Computed values

1. PtS2, neutral S-on-Pt antisite in a sheet, under +2% of biaxial strain in its plane, 36-atom cell: r2SCAN E$_{vac}$ − E$_{VBM}$ 5.79 eV
2. Ca2GaSn (space group Amm2), (010) surface, 9.1 Å film: PBEsol electronic DOS in a window of about ±0.2 eV centered on the Fermi energy 0.447 states/eV per atom
3. MgZnNF (space group P-6m2), (11-20) surface, 7.0 Å film: PBEsol+D3 conduction band minimum below the vacuum level 3.16 eV
4. trigonal PtPBr (space group No. 156): r2SCAN+D3(BJ) lattice parameter a 3.490 Å, c-axis length 6.206 Å
5. orthorhombic Cd$_{3}$SeS$_{2}$ (space group No. 44), bromine dopant on a sulfur site, site fraction 1/10: r2SCAN (remark: doubtful) substitution energy E$_{sub}$ 0.99 eV
6. trigonal ZrSiC$_{2}$ (space group No. 156), (11$\bar{2}$0) slab, t$_{film}$ = 8.2 Å: rev-vdW-DF2 (remark: doubtful: it includes the strain energy of another functional's geometry) γ$_{surf}$ 1.41 J/m^2
7. tetragonal KNi$_{2}$S$_{2}$ (space group No. 139), (1 0 1) slab, t$_{film}$ = 3.7 Å: r2SCAN (remark: doubtful: it includes the strain energy of another functional's geometry) γ$_{surf}$ 0.36 J/m^2
8. BN (boron nitride), 2D sheet: SCAN conduction band minimum below the vacuum level 0.84 eV
9. orthorhombic W$_{3}$Ge$_{2}$Si$_{4}$ (space group No. 42), (1 0 0) slab, t$_{film}$ = 6.9 Å: r2SCAN (remark: doubtful: it includes the strain energy of another functional's geometry) γ$_{surf}$ 2.17 J/m^2
10. orthorhombic LaSbTe (space group No. 67), +0.8% biaxial strain in the (110) plane, indexed on the ordered cell: PBE lattice parameter a 6.242 Å, length of lattice vector b 6.306 Å, c-axis length 9.719 Å
11. tetragonal Fe$_{2}$Co$_{6}$PdPtNi$_{6}$ (space group No. 107): MACE-MPA-0 (machine-learned potential) compression modulus 195 GPa
12. rhombohedral LiInO$_{2}$ (lithium indium oxide) (space group No. 166), arsenic dopant on an oxygen site, site fraction 1/14: PBE (remark: doubtful: it includes the strain energy of another functional's geometry) substitution energy E$_{sub}$ 5.61 eV